Calculated properties

cubic spinel Zn2GeO4 (space group Fd-3m, #227), T = 300 K / r²SCAN / frequency below which heat is carried (50%) 70 cm-1 / frequency below which heat is carried (90%) 166 cm-1